Relaxed structures from a DFT study of the Cd vacancy at the Te core of the 30° Shockley partial in CdTe (F-43m)

They can include metastable forms and reference structures, such as a clean host or a free molecule. Learned potentials proposed many of the starting structures, and made any amorphous part.

The defect in the dipole's cell (Cd287Te288), relaxed in r2SCAN:
575
Lattice="24.8616 -22.7179 1.0841 23.4425 22.7179 -1.3517 0 0 18.5481" pbc="T T T"
Cd 33.187 11.898 -0.688
Te 14.414 10.857 -0.642
Te 30.532 10.894 -0.561
Te 19.837 7.079 -0.463
Cd 30.553 8.07 -0.531
Te 22.493 10.859 -0.481
Cd 17.098 11.784 -0.535
Cd 25.17 11.819 -0.49
Te 17.125 14.643 -0.541
Te 25.189 14.654 -0.471
Cd 19.82 15.57 -0.469
Cd 27.867 15.643 -0.53
Te 27.938 18.466 -0.451
Te 27.899 7.088 -0.449
Cd 22.513 8.017 -0.433
Te 19.88 18.418 -0.392
Cd 22.582 19.38 -0.379
Te 25.315 3.295 -0.317
Cd 27.968 4.257 -0.349
Te 30.877 -0.517 -0.119
Cd 17.42 0.489 -0.114
Cd 25.521 0.467 -0.121
Cd 33.486 0.512 -0.124
Te 28.425 -4.276 0.078
Te 20.356 -4.248 0.128
Cd 31.103 -3.359 0.119
Cd 23.023 -3.314 0.067
Te 36.618 -4.212 0.211
Cd 14.942 -3.299 0.228
Te 33.914 -8.048 0.254
Cd 36.596 -7.099 0.335
Cd 12.346 -6.917 0.517
Te 12.237 -4.082 0.473
Cd 39.329 -3.383 0.609
Te 9.726 -8.003 0.694
Te 7.44 -0.337 0.711
Cd 7.14 -3.097 0.828
Te 39.591 -0.503 0.906
Te 47.587 -0.496 0.86
Cd 44.947 0.473 0.918
Cd 4.802 0.443 1.066
Te 4.955 3.314 1.341
Cd 7.715 4.233 1.273
Cd 39.962 4.38 1.319
Te 39.94 7.183 1.395
Te 7.675 7.094 1.479
Cd 37.234 0.76 1.566
Te 37.259 3.515 1.636
Cd 10.366 7.998 1.615
Cd 34.545 8.146 1.617
Te 34.535 10.958 1.622
Te 13.131 3.282 1.699
Cd 13.07 11.802 1.669
Te 15.783 7.075 1.775
Te 31.911 7.119 1.783
Cd 18.463 8.002 1.847
Te 18.455 10.855 1.789
Te 26.511 10.866 1.828
Cd 21.138 11.792 1.835
Cd 29.179 11.84 1.761
Te 21.164 14.638 1.847
Te 29.177 14.666 1.788
Cd 23.85 15.597 1.849
Cd 15.796 4.218 1.866
Cd 31.942 4.298 1.872
Te 23.871 7.078 1.892
Cd 26.538 8.033 1.867
Te 23.912 18.435 1.929
Cd 26.605 19.419 1.864
Te 21.279 3.302 1.976
Te 29.318 3.289 1.977
Cd 23.946 4.24 1.992
Te 18.799 -0.464 2.211
Te 26.872 -0.499 2.206
Te 34.873 -0.505 2.205
Cd 13.488 0.483 2.199
Cd 21.462 0.468 2.176
Cd 29.521 0.462 2.184
Cd 24.428 -18.454 2.444
Te 24.38 -4.262 2.39
Cd 18.962 -3.292 2.418
Cd 27.053 -3.335 2.386
Te 21.73 -19.416 2.511
Te 24.489 -15.613 2.532
Cd 27.188 -14.68 2.512
Te 27.189 -11.831 2.535
Te 29.858 -8.055 2.509
Te 21.785 -8.027 2.535
Cd 24.462 -7.099 2.491
Te 32.497 -4.277 2.452
Te 16.301 -4.238 2.546
Cd 35.184 -3.377 2.495
Cd 19.188 -14.612 2.617
Cd 21.835 -10.858 2.567
Cd 29.88 -10.911 2.561
Cd 16.391 -7.06 2.636
Cd 32.543 -7.142 2.568
Te 35.25 -11.851 2.659
Te 19.152 -11.791 2.653
Te 37.946 -8.042 2.672
Cd 13.754 -10.78 2.797
Te 13.704 -7.957 2.805
Cd 40.643 -7.147 2.86
Te 40.698 -4.279 2.928
Cd 8.395 -7.051 3.024
Cd 43.416 -3.361 3.013
Cd 11.061 -3.217 2.974
Te 8.408 -4.237 3.098
Te 43.594 -0.513 3.226
Cd 8.45 0.511 3.165
Cd 40.985 0.515 3.231
Te 3.321 -0.463 3.351
Te 11.116 -0.438 3.435
Cd 0.67 0.48 3.43
Te 41.196 3.319 3.618
Te 8.936 3.318 3.705
Cd 38.591 8.142 3.712
Te 35.91 7.219 3.923
Cd 11.663 4.173 3.958
Cd 35.863 4.423 3.965
Te 11.701 7.046 3.953
Te 14.409 10.837 3.999
Cd 33.175 11.878 3.951
Cd 14.388 7.963 4.086
Cd 30.547 8.059 4.104
Te 30.52 10.883 4.075
Cd 17.091 11.771 4.104
Cd 25.161 11.809 4.148
Te 17.125 14.633 4.096
Cd 27.849 15.621 4.114
Te 17.226 3.299 4.202
Te 33.294 3.318 4.196
Te 19.827 7.08 4.178
Te 27.893 7.081 4.186
Cd 22.505 8.014 4.205
Te 22.484 10.855 4.157
Te 25.172 14.645 4.168
Cd 19.819 15.565 4.166
Te 19.885 18.416 4.244
Te 27.887 18.448 4.191
Te 25.309 3.289 4.32
Cd 19.895 4.239 4.281
Cd 27.962 4.25 4.287
Cd 22.587 19.382 4.251
Te 22.837 -0.482 4.503
Te 30.88 -0.518 4.514
Cd 25.497 0.458 4.503
Cd 33.488 0.513 4.511
Te 14.887 -0.467 4.569
Cd 17.523 0.487 4.581
Cd 28.464 -18.469 4.715
Te 28.425 -4.279 4.712
Te 20.332 -4.247 4.733
Cd 23 -3.314 4.69
Te 25.744 -19.404 4.756
Cd 20.445 -18.435 4.837
Te 28.506 -15.616 4.837
Te 25.814 -8.047 4.81
Cd 20.419 -7.077 4.843
Cd 28.496 -7.127 4.821
Cd 31.103 -3.36 4.756
Te 20.484 -15.605 4.924
Cd 23.173 -14.658 4.854
Cd 31.208 -14.698 4.881
Te 23.164 -11.82 4.881
Te 31.221 -11.837 4.891
Cd 25.851 -10.89 4.853
Te 33.915 -8.053 4.901
Te 17.747 -8.018 4.942
Te 36.617 -4.212 4.851
Cd 14.991 -3.265 4.897
Cd 33.915 -10.926 4.981
Cd 17.798 -10.84 4.968
Cd 36.595 -7.099 4.976
Te 15.113 -11.761 5.092
Cd 12.4 -7.081 5.19
Cd 39.327 -3.383 5.247
Te 9.724 -8.026 5.332
Te 12.365 -4.271 5.256
Cd 7.124 -3.276 5.444
Te 39.589 -0.503 5.542
Te 47.607 -0.492 5.475
Cd 44.962 0.472 5.547
Te 7.254 -0.449 5.59
Cd 4.609 0.485 5.713
Cd 12.469 0.313 5.943
Cd 39.96 4.378 5.947
Te 4.885 3.319 5.985
Cd 7.611 4.229 6.023
Te 39.934 7.181 6.011
Te 7.666 7.086 6.134
Cd 37.23 0.758 6.199
Te 13.028 3.165 6.264
Te 37.257 3.513 6.27
Cd 10.381 7.942 6.297
Cd 34.541 8.125 6.253
Te 34.533 10.934 6.255
Cd 13.06 11.786 6.307
Te 15.738 6.973 6.407
Te 31.905 7.107 6.418
Te 18.432 10.814 6.426
Cd 29.169 11.822 6.4
Te 29.166 14.647 6.427
Cd 15.735 4.081 6.49
Cd 31.94 4.287 6.507
Te 23.865 7.073 6.528
Cd 18.407 7.952 6.484
Cd 26.533 8.024 6.503
Te 26.501 10.856 6.465
Cd 21.113 11.766 6.472
Te 21.145 14.616 6.485
Cd 23.829 15.58 6.489
Cd 26.577 19.396 6.525
Te 21.277 3.297 6.611
Te 29.316 3.282 6.611
Cd 23.942 4.237 6.629
Te 23.887 18.42 6.57
Te 26.87 -0.504 6.825
Te 34.87 -0.506 6.842
Cd 21.504 0.467 6.825
Cd 29.519 0.456 6.814
Te 18.859 -0.478 6.895
Te 24.373 -4.264 7.009
Cd 27.047 -3.34 7.016
Te 21.73 -19.416 7.149
Cd 24.428 -18.454 7.078
Cd 24.455 -7.101 7.12
Te 32.493 -4.277 7.091
Cd 35.182 -3.378 7.134
Cd 18.981 -3.307 7.055
Te 24.484 -15.613 7.171
Cd 27.18 -14.678 7.156
Cd 19.185 -14.616 7.247
Te 27.184 -11.83 7.177
Cd 21.829 -10.859 7.196
Cd 29.875 -10.91 7.207
Te 29.853 -8.055 7.151
Te 21.777 -8.028 7.157
Cd 32.539 -7.142 7.208
Te 16.335 -4.259 7.208
Te 35.249 -11.895 7.309
Te 19.147 -11.796 7.274
Te 37.941 -8.056 7.309
Cd 16.409 -7.07 7.272
Cd 13.774 -10.864 7.44
Te 13.753 -8.053 7.476
Cd 40.638 -7.156 7.495
Te 40.693 -4.287 7.563
Cd 43.41 -3.362 7.644
Cd 11.042 -3.243 7.587
Cd 8.393 -7.096 7.67
Te 8.398 -4.283 7.753
Te 43.593 -0.512 7.851
Cd 8.62 0.429 7.916
Cd 40.984 0.521 7.864
Te 3.27 -0.484 8.026
Cd 0.625 0.476 8.085
Te 11.191 -0.543 8.252
Te 41.19 3.325 8.254
Te 8.919 3.266 8.365
Cd 38.599 8.091 8.35
Cd 11.677 4.004 8.601
Cd 35.859 4.409 8.603
Te 11.714 6.92 8.613
Te 35.907 7.204 8.561
Te 14.397 10.805 8.631
Cd 33.177 11.845 8.588
Cd 14.374 7.929 8.708
Cd 30.547 8.046 8.74
Te 30.517 10.868 8.711
Cd 17.078 11.752 8.736
Te 17.112 14.615 8.731
Te 17.193 3.229 8.834
Te 33.289 3.31 8.833
Te 19.808 7.052 8.807
Te 27.891 7.075 8.821
Cd 22.485 7.996 8.837
Te 22.47 10.839 8.793
Cd 25.147 11.795 8.784
Te 25.158 14.631 8.805
Cd 19.805 15.554 8.802
Cd 27.836 15.601 8.753
Te 27.874 18.428 8.837
Cd 19.85 4.204 8.902
Cd 27.966 4.246 8.923
Te 19.863 18.405 8.879
Cd 22.56 19.374 8.891
Te 25.315 3.287 8.953
Te 14.807 -0.54 9.127
Te 22.887 -0.49 9.137
Cd 25.537 0.459 9.139
Cd 33.481 0.505 9.148
Te 30.87 -0.52 9.151
Cd 17.412 0.375 9.22
Te 28.416 -4.28 9.348
Cd 23.022 -3.323 9.327
Te 25.723 -19.409 9.403
Cd 28.432 -18.466 9.397
Te 25.803 -8.043 9.447
Te 20.361 -4.262 9.37
Cd 31.094 -3.361 9.392
Cd 20.441 -18.433 9.474
Te 28.497 -15.618 9.481
Cd 23.164 -14.654 9.492
Cd 31.201 -14.706 9.542
Te 23.153 -11.816 9.517
Te 31.218 -11.845 9.534
Cd 25.84 -10.887 9.492
Te 33.913 -8.062 9.537
Cd 20.434 -7.088 9.483
Cd 28.487 -7.128 9.461
Te 36.616 -4.217 9.487
Te 20.474 -15.602 9.562
Cd 17.809 -10.865 9.603
Cd 33.913 -10.935 9.617
Te 17.769 -8.045 9.574
Cd 36.593 -7.105 9.612
Cd 15.041 -3.263 9.581
Te 15.134 -11.817 9.736
Cd 12.407 -7.142 9.819
Te 12.407 -4.344 9.848
Cd 39.327 -3.385 9.883
Te 9.725 -8.062 9.975
Cd 7.115 -3.309 10.098
Te 47.572 -0.5 10.121
Te 39.594 -0.504 10.177
Cd 44.933 0.473 10.185
Te 7.23 -0.482 10.252
Cd 4.591 0.476 10.373
Te 4.889 3.307 10.635
Cd 39.959 4.376 10.593
Cd 7.627 4.193 10.718
Te 39.931 7.179 10.671
Cd 37.232 0.752 10.837
Te 7.669 7.055 10.778
Te 37.256 3.508 10.91
Cd 10.385 7.918 10.915
Cd 34.539 8.11 10.892
Te 34.531 10.917 10.899
Cd 13.057 11.775 10.937
Te 13.108 3.132 10.996
Te 15.754 7.013 11.045
Cd 29.165 11.805 11.034
Cd 15.773 4.147 11.113
Cd 31.939 4.28 11.146
Te 31.901 7.099 11.057
Cd 18.431 7.967 11.117
Cd 26.533 8.018 11.138
Te 18.434 10.824 11.062
Te 26.495 10.848 11.099
Cd 21.116 11.769 11.109
Te 21.14 14.616 11.121
Te 29.152 14.627 11.064
Cd 23.824 15.576 11.128
Te 21.28 3.299 11.23
Te 23.864 7.072 11.158
Te 23.866 18.413 11.204
Cd 26.552 19.392 11.164
Te 29.314 3.28 11.25
Cd 23.945 4.238 11.257
Cd 21.563 0.478 11.447
Te 18.931 -0.499 11.479
Te 26.87 -0.501 11.479
Te 34.868 -0.508 11.478
Cd 13.634 0.334 11.5
Cd 29.52 0.454 11.459
Cd 24.417 -18.45 11.729
Te 24.376 -4.263 11.659
Te 32.49 -4.279 11.725
Cd 19.038 -3.32 11.704
Cd 27.049 -3.337 11.657
Te 21.72 -19.416 11.787
Te 24.477 -15.61 11.808
Cd 27.174 -14.677 11.804
Te 27.179 -11.829 11.813
Cd 21.825 -10.86 11.84
Te 29.85 -8.061 11.786
Te 21.776 -8.028 11.808
Cd 24.454 -7.1 11.764
Cd 32.535 -7.144 11.841
Te 16.406 -4.323 11.832
Cd 35.179 -3.38 11.768
Cd 19.18 -14.616 11.89
Te 35.249 -11.917 11.938
Te 19.142 -11.795 11.927
Cd 29.874 -10.919 11.852
Te 37.938 -8.066 11.944
Cd 16.435 -7.138 11.913
Cd 13.784 -10.928 12.073
Te 13.781 -8.121 12.092
Cd 40.634 -7.161 12.131
Te 40.691 -4.292 12.2
Cd 11.082 -3.542 12.201
Cd 8.379 -7.133 12.304
Cd 43.408 -3.366 12.288
Te 8.374 -4.323 12.407
Te 43.59 -0.516 12.498
Cd 40.982 0.515 12.506
Te 11.062 -0.702 12.735
Te 3.229 -0.493 12.66
Cd 8.335 0.417 12.707
Cd 0.599 0.483 12.722
Te 41.188 3.32 12.897
Te 8.967 3.219 13.028
Cd 38.595 8.117 13.008
Cd 35.862 4.412 13.243
Te 35.908 7.208 13.204
Cd 33.169 11.842 13.228
Cd 11.715 4.047 13.284
Te 11.712 6.949 13.253
Cd 14.376 7.946 13.348
Te 14.4 10.821 13.268
Te 19.833 7.079 13.443
Cd 30.545 8.043 13.38
Te 22.479 10.849 13.429
Te 30.512 10.865 13.35
Cd 17.083 11.761 13.374
Cd 25.157 11.798 13.423
Te 17.116 14.624 13.369
Te 25.157 14.63 13.442
Cd 19.81 15.559 13.443
Cd 27.834 15.599 13.393
Te 17.239 3.301 13.47
Te 33.291 3.313 13.474
Cd 19.91 4.238 13.538
Te 27.889 7.075 13.46
Cd 22.51 8.01 13.475
Te 19.872 18.41 13.52
Te 27.847 18.417 13.467
Cd 22.573 19.377 13.54
Te 25.309 3.289 13.589
Cd 27.962 4.246 13.561
Te 15.061 -0.547 13.812
Te 22.866 -0.481 13.803
Te 30.875 -0.518 13.792
Cd 17.66 0.503 13.786
Cd 25.522 0.461 13.79
Cd 33.486 0.508 13.787
Te 25.73 -19.405 14.039
Te 20.368 -4.258 14.041
Te 28.419 -4.276 13.987
Cd 31.098 -3.359 14.029
Cd 23.03 -3.313 13.977
Cd 28.453 -18.473 14.065
Cd 20.437 -18.433 14.115
Te 28.502 -15.621 14.117
Cd 23.163 -14.655 14.133
Cd 25.841 -10.888 14.132
Te 25.806 -8.044 14.086
Cd 20.435 -7.088 14.135
Cd 28.488 -7.123 14.095
Te 36.614 -4.219 14.122
Cd 15.074 -3.357 14.136
Te 20.474 -15.602 14.202
Cd 31.218 -14.738 14.202
Te 31.221 -11.868 14.169
Te 23.154 -11.817 14.157
Cd 33.91 -10.94 14.241
Te 33.911 -8.066 14.166
Cd 36.591 -7.107 14.245
Cd 17.802 -10.861 14.259
Te 17.766 -8.039 14.25
Te 15.12 -11.789 14.416
Cd 12.431 -7.279 14.434
Te 12.493 -4.474 14.439
Cd 39.324 -3.387 14.519
Te 9.72 -8.066 14.617
Cd 7.038 -3.202 14.688
Te 39.589 -0.506 14.817
Te 47.584 -0.498 14.777
Cd 44.945 0.47 14.829
Cd 4.627 0.435 14.976
Te 7.229 -0.468 15.085
Cd 39.96 4.379 15.232
Te 4.935 3.288 15.265
Te 39.935 7.182 15.313
Te 7.684 6.991 15.419
Te 10.976 -0.554 15.531
Cd 37.232 0.757 15.478
Cd 7.728 4.082 15.47
Cd 34.543 8.129 15.532
Te 34.536 10.939 15.54
Te 37.257 3.513 15.55
Cd 10.361 7.943 15.551
Cd 13.058 11.788 15.574
Te 13.169 3.259 15.659
Te 15.786 7.072 15.68
Te 31.907 7.111 15.697
Te 18.453 10.853 15.7
Te 26.511 10.863 15.739
Cd 21.136 11.789 15.748
Cd 29.179 11.835 15.675
Te 29.184 14.658 15.696
Cd 15.832 4.217 15.768
Cd 31.941 4.291 15.785
Te 23.874 7.08 15.8
Cd 18.465 8.002 15.756
Cd 26.542 8.031 15.779
Te 21.156 14.634 15.76
Cd 23.842 15.592 15.768
Te 23.899 18.428 15.847
Cd 26.587 19.43 15.808
Te 21.286 3.306 15.88
Te 29.316 3.286 15.888
Cd 23.953 4.244 15.9
Cd 13.581 0.443 15.98
Te 26.873 -0.498 16.12
Te 34.87 -0.506 16.117
Cd 21.522 0.481 16.117
Cd 29.522 0.46 16.097
Te 18.869 -0.467 16.173
Te 24.383 -4.261 16.304
Cd 27.055 -3.334 16.299
Te 21.723 -19.418 16.423
Cd 24.42 -18.453 16.364
Te 24.481 -15.612 16.444
Cd 27.18 -14.682 16.44
Te 27.183 -11.831 16.447
Te 29.853 -8.053 16.418
Cd 24.462 -7.099 16.404
Te 32.493 -4.276 16.361
Cd 35.183 -3.378 16.405
Cd 19.017 -3.297 16.35
Cd 19.184 -14.616 16.532
Cd 21.831 -10.86 16.482
Cd 29.873 -10.908 16.471
Te 21.785 -8.028 16.453
Cd 32.539 -7.141 16.472
Te 16.364 -4.259 16.501
Cd 11.005 -3.274 16.53
Te 35.247 -11.896 16.569
Te 19.149 -11.795 16.57
Te 37.94 -8.054 16.579
Cd 16.408 -7.082 16.562
Cd 13.773 -10.848 16.754
Te 13.746 -8.031 16.813
Cd 40.637 -7.154 16.768
Te 40.693 -4.286 16.837
Cd 8.398 -7.03 16.934
Cd 43.411 -3.363 16.924
Te 8.373 -4.23 16.996
Te 43.591 -0.514 17.138
Cd 40.983 0.517 17.141
Te 3.279 -0.466 17.328
Cd 0.644 0.477 17.371
Te 41.192 3.32 17.533
Cd 38.596 8.124 17.643
Te 9.057 3.025 17.698
Te 35.91 7.217 17.842
Cd 11.602 4.152 17.894
Cd 35.861 4.421 17.881
Te 11.738 7.032 17.879
Cd 14.407 7.988 17.988
Te 17.227 3.312 18.123
Te 33.292 3.318 18.11
Cd 19.905 4.233 18.188
Te 14.757 -0.477 18.414
Te 22.865 -0.481 18.442
Te 25.737 -19.405 18.67
Cd 28.467 -18.499 18.663
Te 28.509 -15.634 18.746
Te 25.813 -8.043 18.724
Cd 28.495 -7.124 18.733
Cd 20.442 -18.435 18.751
Te 20.481 -15.604 18.84
Cd 23.17 -14.657 18.77
Cd 31.21 -14.705 18.78
Te 23.162 -11.819 18.795
Te 31.22 -11.843 18.791
Cd 25.849 -10.887 18.766
Cd 20.432 -7.079 18.769
Cd 33.91 -10.919 18.871
Cd 17.808 -10.843 18.892
Te 17.761 -8.021 18.878
Te 15.129 -11.779 19.052
